Simulation summary

* Rh-Pd compound RhPd8 (I4/mmm): GFN1-xTB (tight binding) bulk modulus 150 GPa
* calcium indium fluoride (CaInF6) (Fm-3m): GGA-PBEsol bulk modulus 52 GPa
* Sc4GaC2Pb (P-6m2): r²SCAN bulk modulus 95 GPa
* Rb2AuBi (Cmcm): PET-OMat-S (machine-learned potential) bulk modulus 14 GPa